Simulation summary

optB86b-vdW predicts that a bilayer of α-In2Se3-type Al2Te3 (fourfold side up) on α-In2Se3-type Al2Te3 (fourfold side down) in AbBcA BcAaB stacking (stacking listed bottom to top, anions in uppercase) (remark: not checked against measurements; sensitive to the choice of valence shells) has an interlayer separation measured between the facing planes of atoms of 3.322 angstrom.
RPBE//r2SCAN+rVV10 gives the reaction Zn(CH3)2(g) → ZnCH3* + CH3* (dissociative adsorption; ZnCH3 goes to the Sb atom and CH3 to the In atom) at two bonded surface atoms (bare In and bare Sb) on clean InSb (110) (1.80 nm² simulation cell) (remark: r2SCAN+rVV10 missed its lab check on barriers; a lower path may exist) a barrier height referenced to the adsorbed state of 0.39 eV, an ETS relative to separated reactants of 0.66 eV, a reverse reaction barrier of 0.66 eV and an overall energy barrier (largest rise from any state to a later one) of 0.66 eV.